Calculated properties

According to r²SCAN, an O vacancy in amorphous InGaZnO4 (cooled at 270 K/ps) (mean over samples) (remark: a learned potential made the glass; not checked against measurements; the RPA puts such levels lower in energy) has a CTL (+2/0) depth from the CBM, most stable site at each charge of -0.30 eV. According to HSE06, interstitial O in a non-crystalline In-Ga-Zn mixed oxide (In:Ga:Zn = 4:1:1 by moles of metal) (at a site where it rests at charge 0 as a peroxide ion, with O bonded to Zn at 2.08 Å, In at 2.16 Å, and O bonded to In at 2.18 Å, In at 2.31 Å, Zn at 2.36 Å) (remark: a learned potential made the glass; not checked against measurements, and a related check on crystals missed; the RPA puts such levels lower in energy; one site in one model) has a (0/2−) transition level below the conduction band of 0.48 eV. At the DD-PBE0 level, F on O's site in amorphous In-Zn oxide (In:Zn = 2:1) (at an O site originally bonded to In at 2.05 Å, In at 2.11 Å, In at 2.13 Å) (remark: a learned potential made the glass; not checked against measurements; one site in one model) shows a (+/−) transition level below the conduction band of -0.26 eV. At the HSE06 level, one N atom replacing one O atom in amorphous In-Ga-Zn oxide (In:Ga:Zn atomic ratio 1:2:1) (parent site O, CN = 3: Ga (1.84 Å), Zn (1.92 Å), In (2.10 Å)) (remark: a learned potential made the glass; not checked against measurements, and a related check on crystals missed; the RPA puts such levels lower in energy; one site in one model; includes a lasting rearrangement of the glass) shows a (+/−) transition level below the conduction band of 1.09 eV.